DFT results

bare Si(111) reconstructed 2×2 with adatoms and rest atoms, surface Si atom (bonded to 3 Si, and to C of the adsorbate; 0.2 Å above the adsorbate-free surface's top heavy atom) beside intact adsorbed aniline, coverage 0.65 per nm² | r²SCAN on r²SCAN+rVV10 geometries (remark: the real surface's full reconstruction is left out) | Q$_{Bader}$ of Si (ground state) 0.62 e | final-state partial charge on Si from Bader analysis, including the charge of the core hole -0.46 e